Calculated properties

crystal  symmetry  case  method  remark  result
K2NaCdF6  I4/m  -  HSE06  doubtful: the average over energy may be far from the value at the Fermi level itself, and can even change the other way  D(E) averaged from about 0.2 eV below to about 0.2 eV above E_F 0.833 states/eV per atom
In2Sn5  Immm  -  GAM  -  D(E) averaged from about 0.2 eV below to about 0.2 eV above E_F 0.514 states/eV per atom
V3WRu2  -  thin (010)-oriented layer, about 13 Å thick ({110} on the underlying cubic axes), with Mn for the outermost Ru  HSE06  -  D(E) averaged from about 0.2 eV below to about 0.2 eV above E_F 0.534 states/eV per atom
MnFeS2  P-4m2  -  TM  doubtful: the average over energy may be far from the value at the Fermi level itself, and can even change the other way  D(E) averaged from about 0.2 eV below to about 0.2 eV above E_F 0.298 states/eV per atom
MgLa2Co2  P4/mbm  -  PBEsol  -  D(E) averaged from about 0.2 eV below to about 0.2 eV above E_F 1.092 states/eV per atom
Au2Ag (001)  I4/mmm  18.4 Å film  r²SCAN  -  D(E) averaged from about 0.2 eV below to about 0.2 eV above E_F 0.270 states/eV per atom
W5As4  -  (110) film, about 14 Å thick, with Bi for the outermost As  HSE06  -  D(E) averaged from about 0.2 eV below to about 0.2 eV above E_F 0.378 states/eV per atom
RuRhNi2 (100)  I-4m2  5.4 Å film  r²SCAN  -  D(E) averaged from about 0.2 eV below to about 0.2 eV above E_F 1.585 states/eV per atom
Sc2RuSn  -  thin (110)-oriented layer, about 9 Å thick (on the ordered crystal's own axes), with Fe for the outermost Ru  PBEsol  -  D(E) averaged from about 0.2 eV below to about 0.2 eV above E_F 1.082 states/eV per atom; near-E_F spin polarization -29.85 %; maximum site-projected spin moment 1.520 μ_B
BaYAg2 (110)  P4/mmm  8.0 Å film  LDA  -  D(E) averaged from about 0.2 eV below to about 0.2 eV above E_F 1.003 states/eV per atom
Sr2BiF2 (101)  I4/mmm  7.8 Å film  PBEsol  -  D(E) averaged from about 0.2 eV below to about 0.2 eV above E_F 0.267 states/eV per atom
CrNi5 (110)  P4/mmm  5.2 Å film  PBEsol+SOC  doubtful  D(E) averaged from about 0.2 eV below to about 0.2 eV above E_F 1.700 states/eV per atom; maximum site-projected spin moment 2.383 μ_B; largest absolute orbital contribution to an atom's magnetic moment 0.088 μ_B
RhNi3  Pmmn  -  GAM  -  D(E) averaged from about 0.2 eV below to about 0.2 eV above E_F 1.368 states/eV per atom; near-E_F spin polarization -76.52 %; maximum site-projected spin moment 1.023 μ_B
Hf2AlSi2 (100)  Immm  5.7 Å film  LDA  -  D(E) averaged from about 0.2 eV below to about 0.2 eV above E_F 0.875 states/eV per atom
Sr2Cu6As5  I4/mmm  (101) surface, 12.4 Å film  PBEsol  doubtful: the cells may differ in a second way, such as a distortion that only some of them made, so their differences needn't come from the stated change  D(E) averaged from about 0.2 eV below to about 0.2 eV above E_F 0.335 states/eV per atom
AgZn4 (001)  C2/m  16.5 Å film  HSE12s  doubtful  D(E) averaged from about 0.2 eV below to about 0.2 eV above E_F 0.223 states/eV per atom
Hf6C5O (010)  C2/m  14.6 Å film  HSE06  -  D(E) averaged from about 0.2 eV below to about 0.2 eV above E_F 0.221 states/eV per atom
In5Sn2Bi4  P2/m  (100) surface, 8.3 Å film  WC  -  D(E) averaged from about 0.2 eV below to about 0.2 eV above E_F 0.491 states/eV per atom
La6In2N (111)  Fm-3m  5.8 Å film  HSE06  -  D(E) averaged from about 0.2 eV below to about 0.2 eV above E_F 1.054 states/eV per atom
Ba8AuIn2 (001)  C2/m  7.6 Å film  r²SCAN+SOC  -  D(E) averaged from about 0.2 eV below to about 0.2 eV above E_F 1.120 states/eV per atom
Hf2Co2In (100)  P4/mbm  10.6 Å film  LDA  -  D(E) averaged from about 0.2 eV below to about 0.2 eV above E_F 0.674 states/eV per atom
Au3Ag4  -  thin (001)-oriented layer, about 12 Å thick, with Pd for the outermost Ag  HSE06  -  D(E) averaged from about 0.2 eV below to about 0.2 eV above E_F 0.261 states/eV per atom
TaNb2VN4  P3m1  -  PBEsol  -  D(E) averaged from about 0.2 eV below to about 0.2 eV above E_F 0.137 states/eV per atom; modulus of rigidity (Hill average) 235.7 GPa; E_VRH 575.2 GPa; elastic constant C11 616.7 GPa; elastic constant C12 213.3 GPa; elastic constant C13 150.6 GPa
SrNiSiN  P4/nmm  -  PBEsol  -  D(E) averaged from about 0.2 eV below to about 0.2 eV above E_F 0.351 states/eV per atom; modulus of rigidity (Hill average) 53.97 GPa; E_VRH 139.4 GPa; elastic constant C11 162.2 GPa; elastic constant C12 80.25 GPa; elastic constant C13 79.38 GPa